an O vacancy holding one H in amorphous In-Ga-Zn oxide (In:Ga:Zn = 1:4:1), mean over sites
functional: HSE06 hybrid DFT
remark: a learned potential made the glass; not checked against measurements
reaction energy of H2 gas with the vacancy to fill it, per H atom, charge 0 empty and +1 filled, Fermi level at the conduction band edge (CBM), negative if favorable: -0.13 eV
reaction energy of H2 gas with the vacancy to fill it, per H atom, charge +2 empty and +1 filled, Fermi level at the conduction band edge (CBM), negative if favorable: -0.84 eV

Cu (Fm-3m, cubic), under a constant hydrostatic pressure of 8 GPa, in tension along [111], other stresses relaxed, stress and strain counted from the hydrostatic state
functional: DFT (PBEsol)
Cauchy stress at 1% tensile strain: 2.77 GPa
Cauchy stress at 2.5% tensile strain: 6.71 GPa
Cauchy stress at 5% tensile strain: 12.7 GPa
Cauchy stress at 7.5% tensile strain: 17.9 GPa
Cauchy stress at 10% tensile strain: 22.2 GPa

reaction Ru(cymene)(chd)* → Ru(cyclo[C(CH(CH3)2)CHCHC(CH2)CHCH])(chd)* + H* on Ru(0001) precovered with 5.0 H per nm², 1.59 nm² cell, chd: 1,3-cyclohexadiene, cymene: p-cymene
functional: optB88-vdW//rev-vdW-DF2
remark: the same calculation in rev-vdW-DF2 missed its lab check on clean surfaces' barriers; the search may have missed a lower arrangement of the layer
reaction barrier measured from the adsorbed reactant: 0.42 eV
transition-state energy relative to that on the clean surface, both referenced to the gas phase: 0.09 eV

Cl adatom on a freestanding 1T-phase SnS2 monolayer
functional: rev-vdW-DF2
remark: such values missed their lab check
trap level Et − Ev (1+/1-): 1.14 eV
trap depth Ec − Et (1+/1-): 0.35 eV
ε(+1/-1) vs. vacuum: -5.81 eV